{"formula": "amorphous InGaZnO_x (In/Ga/Zn molar ratio 1/2/1)", "case": "In atom (bonded to 5 O at 2.06 to 2.39 Å), defect-free, quenched sample 6", "xc": "r²SCAN with semicore states", "remark": "such values missed their lab check, which had only other elements; a learned potential made the glass", "quadrupole coupling constant C_Q of ¹¹⁵In [MHz]": -342}
{"formula": "amorphous In-Ga oxide (In:Ga = 3:1)", "case": "In atom (bonded to 6 O; to 7 O without the defect; 2.53 Å from the defect) at an O vacancy (charge 0; the missing O was bonded to 2 In and 2 Ga; nearest metals Ga at 1.5 Å, Ga at 1.7 Å, In at 2.5 Å, In at 2.7 Å and In at 3.6 Å)", "xc": "LAK on r²SCAN geometries", "remark": "such values missed their lab check, which had only other elements; a learned potential made the glass", "quadrupole coupling constant C_Q of ¹¹⁵In [MHz]": 224}
{"formula": "amorphous In-Ga-Zn oxide (In:Ga:Zn = 5:1:3)", "case": "In atom (bonded to 6 O; 3.71 Å from the defect) at interstitial H (charge -1; as H on metal; nearest metals In at 1.8 Å, In at 2.0 Å, Zn at 2.5 Å, Zn at 2.7 Å and In at 2.9 Å)", "xc": "HSE06 on r²SCAN geometries", "remark": "such values missed their lab check, which had only other elements; a learned potential made the glass; usually not the lowest form at this charge; the sign means little, as η is near 1", "quadrupole coupling constant C_Q of ¹¹⁵In [MHz]": -189}
{"formula": "amorphous InGaZnO_x (In/Ga/Zn molar ratio 10/1/1)", "case": "In atom (bonded to 6 O; 3.90 Å from the defect) at an O vacancy (charge 0; the missing O was bonded to 4 In; nearest metals In at 1.4 Å, In at 2.1 Å, In at 2.2 Å, In at 2.5 Å and In at 3.8 Å)", "xc": "LAK on r²SCAN geometries", "remark": "such values missed their lab check, which had only other elements; a learned potential made the glass; it may ionize in a larger cell", "quadrupole coupling constant C_Q of ¹¹⁵In [MHz]": -190}
{"formula": "amorphous In-Ga-Zn oxide (In:Ga:Zn = 2:1:2)", "case": "In atom (bonded to 5 O; 3.59 Å from the defect) at an O vacancy (charge 0; the missing O was bonded to 1 Ga and 3 Zn; nearest metals Zn at 1.2 Å, Ga at 1.9 Å, Zn at 2.3 Å, Zn at 2.6 Å and Zn at 3.6 Å)", "xc": "LAK on r²SCAN geometries", "remark": "such values missed their lab check, which had only other elements; a learned potential made the glass", "quadrupole coupling constant C_Q of ¹¹⁵In [MHz]": 161}
{"formula": "amorphous InGaZnO_x (In/Ga/Zn molar ratio 5/1/6)", "case": "In atom (bonded to 4 O; to 5 O without the defect; 2.48 Å from the defect) at an O vacancy (charge +2; the missing O was bonded to 3 In and 1 Ga; nearest metals In at 2.4 Å, In at 2.5 Å, Ga at 2.6 Å, In at 2.8 Å and Zn at 3.4 Å)", "xc": "DFT-r2SCAN", "remark": "such values missed their lab check, which had only other elements; a learned potential made the glass", "quadrupole coupling constant C_Q of ¹¹⁵In [MHz]": -214, "η (EFG)": 0.07}
{"formula": "amorphous In-Ga-O with In:Ga = 1:1", "case": "In atom (bonded to 5 O; 3.03 Å from the defect) at interstitial H (charge -1; as H on metal; nearest metals Ga at 1.8 Å, In at 2.1 Å, In at 2.3 Å, In at 3.0 Å and Ga at 3.3 Å)", "xc": "LAK on r²SCAN geometries", "remark": "such values missed their lab check, which had only other elements; a learned potential made the glass; usually not the lowest form at this charge", "quadrupole coupling constant C_Q of ¹¹⁵In [MHz]": 288}
{"formula": "amorphous In-Ga-Zn oxide (In:Ga:Zn = 3:2:1)", "case": "In atom (with a share of the trapped electrons; neighbours O at 2.17, 2.18, 2.18 and 2.33 Å; nearest metal Ga at 2.68 Å; 1.81 Å from the defect) at an O vacancy (charge 0; the missing O was bonded to 1 In, 2 Ga and 1 Zn; nearest metals Ga at 1.8 Å, In at 1.8 Å, Zn at 2.5 Å, Ga at 2.5 Å and Ga at 3.5 Å)", "xc": "LAK on r²SCAN geometries", "remark": "such values missed their lab check, which had only other elements; a learned potential made the glass", "quadrupole coupling constant C_Q of ¹¹⁵In [MHz]": -231, "η (EFG)": 0.29}
{"formula": "amorphous InGaZnO_x (In/Ga/Zn molar ratio 2/1/3)", "case": "In atom (bonded to 5 O at 2.06 to 2.28 Å), defect-free, quenched sample 4", "xc": "LAK on r²SCAN geometries", "remark": "such values missed their lab check, which had only other elements; a learned potential made the glass", "quadrupole coupling constant C_Q of ¹¹⁵In [MHz]": -136}
{"formula": "amorphous InGaZnO_x (In/Ga/Zn molar ratio 2/3/1)", "case": "In atom (bonded to 6 O at 2.08 to 2.28 Å), defect-free, quenched sample 4", "xc": "r²SCAN with semicore states", "remark": "such values missed their lab check, which had only other elements; a learned potential made the glass", "quadrupole coupling constant C_Q of ¹¹⁵In [MHz]": 232}
{"formula": "amorphous In-Ga-O with In:Ga = 2:1", "case": "In atom (bonded to 6 O at 2.12 to 2.25 Å), defect-free, quenched sample 8", "xc": "LAK on r²SCAN geometries", "remark": "such values missed their lab check, which had only other elements; a learned potential made the glass", "quadrupole coupling constant C_Q of ¹¹⁵In [MHz]": -121}
{"formula": "amorphous In-Zn-O with In:Zn = 1:3", "case": "In atom (bonded to 6 O; 3.38 Å from the defect) at interstitial H (charge -1; as a hydroxyl; nearest metals In at 2.4 Å, In at 2.5 Å, Zn at 2.6 Å, Zn at 2.8 Å and In at 3.0 Å)", "xc": "LAK on r²SCAN geometries", "remark": "such values missed their lab check, which had only other elements; a learned potential made the glass; it may ionize in a larger cell; metals trap two of the electrons, and in HSE06 such forms are almost never as stable as charge +1", "quadrupole coupling constant C_Q of ¹¹⁵In [MHz]": -232}
{"formula": "amorphous In-Ga-Zn oxide (In:Ga:Zn = 3:1:1)", "case": "In atom (bonded to 5 O; 2.76 Å from the defect) at an O vacancy holding one H (charge +1; as H on metal; the missing O was bonded to 1 In and 2 Ga; nearest metals Ga at 1.9 Å, Ga at 2.2 Å, In at 2.8 Å, In at 3.4 Å and In at 3.5 Å)", "xc": "DFT-r2SCAN", "remark": "such values missed their lab check, which had only other elements; a learned potential made the glass", "quadrupole coupling constant C_Q of ¹¹⁵In [MHz]": 288, "η (EFG)": 0.64}
{"formula": "amorphous In-Zn-O with In:Zn = 1:1", "case": "In atom (bonded to 6 O; 3.70 Å from the defect) at an O vacancy holding two H (charge 0; as two H on metals; the missing O was bonded to 2 In and 2 Zn; nearest metals Zn at 2.0 Å, In at 2.1 Å, Zn at 2.5 Å, In at 2.7 Å and In at 3.4 Å)", "xc": "DFT-r2SCAN", "remark": "such values missed their lab check, which had only other elements; a learned potential made the glass; the structure isn't a minimum in HSE06", "quadrupole coupling constant C_Q of ¹¹⁵In [MHz]": 159, "η (EFG)": 0.38}
{"formula": "amorphous In-Zn-O with In:Zn = 5:1", "case": "In atom (bonded to 5 O; 3.40 Å from the defect) at an O vacancy (charge +2; the missing O was bonded to 3 In; nearest metals In at 2.5 Å, In at 2.6 Å, In at 2.6 Å, In at 3.4 Å and In at 3.4 Å)", "xc": "DFT-r2SCAN", "remark": "such values missed their lab check, which had only other elements; a learned potential made the glass", "quadrupole coupling constant C_Q of ¹¹⁵In [MHz]": 246, "η (EFG)": 0.42}
{"formula": "amorphous InGaZnO_x (In/Ga/Zn molar ratio 4/1/1)", "case": "In atom (bonded to 5 O; to 6 O without the defect; 4.00 Å from the defect) at an O vacancy (charge 0; the missing O was bonded to 2 In, 1 Ga and 1 Zn; nearest metals Zn at 1.7 Å, Ga at 2.0 Å, In at 2.4 Å, In at 2.6 Å and Ga at 3.2 Å)", "xc": "LAK on r²SCAN geometries", "remark": "such values missed their lab check, which had only other elements; a learned potential made the glass", "quadrupole coupling constant C_Q of ¹¹⁵In [MHz]": 227}